First-principles data

Si(100)-(2×1), with one F on each dimer atom, etch step F2(g) → F (on a further Si and a further Si) + F (on a further Si), with the surface's Si-Si parted (the first reaction of F2 near the Ge-Si back bond of (*Si)GeF3; once the site has reacted with 2 F2; Ge in place of the reacting Si atom), 1.18 nm² cell by r2SCAN+rVV10 (remark: not checked against measurements) -> energy of adsorption before the reaction step (negative if bound) -0.17 eV, reaction energy relative to the separated reactants -5.73 eV
α-cristobalite SiO2(101) with a surface chlorine density of 4.9 nm⁻², etch step (*O)3SiCl + HF(g) → (*O)3SiF + HCl(g) (HF replacing Cl), computational cell spanning 1.63 nm² in the surface plane by r2SCAN+rVV10 (remark: not checked against measurements) -> energy change on adsorption of the intact reactant (negative if bound) -0.27 eV, net energy change from isolated reactants to isolated products -0.55 eV, E(adsorbed products) − E(separated reactants) -0.76 eV, energy required to desorb the volatile reaction product 0.21 eV
H/Ge(001)-(2×1), reaction GeH4(g) + H* → GeH3* + H2(g) (exchange with a surface group; the molecule's Ge atom gives one of its own H atoms to the leaving group, and takes the surface's) at a surface Ge atom, cell cross-section 2.56 nm² parallel to the surface by ωB97M-V//r2SCAN+rVV10 (remark: not checked against measurements) -> energy of adsorption before reaction, with negative values for bound states -0.28 eV, E(separated products) − E(separated reactants) -0.39 eV, reaction energy to the adsorbed product state, referenced to the separated reactants, before desorption -0.48 eV, energy cost of desorbing the gaseous product from the surface 0.10 eV
unpassivated, adsorbate-free Si(001) surface, 2×1, reaction SiH4(g) → SiH3* + H* (dissociative adsorption; SiH3 goes to the Ge atom and H to the Si atom) at neighbouring atoms of two dimers in one row (bare Si and bare Ge), cell cross-section 2.36 nm² parallel to the surface by RPBE//r2SCAN+rVV10 (remark: not checked against measurements) -> energy of adsorption before reaction, with negative values for bound states 0.18 eV